According to r²SCAN, antiperovskite Ca3GeN has a Ca root mean square displacement (1D RMSD) at 298 K of 0.109 Å, a Ge root mean square displacement (1D RMSD) at 298 K of 0.114 Å and a N root mean square displacement (1D RMSD) at 298 K of 0.081 Å.

At the r²SCAN level, Ga4V2Hf (I4/mmm, no. 139) shows a Hf root mean square displacement (1D RMSD) at 298 K of 0.070 Å, a V root mean square displacement (1D RMSD) at 298 K of 0.063 Å and a Ga root mean square displacement (1D RMSD) at 298 K of 0.074 Å.